Computed values

| crystal | symmetry | measured | method | calculated bandgap energy [eV] |
|---|---|---|---|---|
| Nb₂Te₂Se | C2/m, No. 12 | - | DFT (LDA) | 0.00 |
| SrPbTi2O6 | Amm2 | Pb0.5Sr0.5TiO3 (alloy): optical gap 3.55 eV (film) | HSEsol | 2.81 |
| LiIn2PS2 | I-4m2 | - | DFT-HSE06 | 2.16 |
| strontium pyroborate | P2₁/c, No. 14 | - | r²SCANh | 5.82 |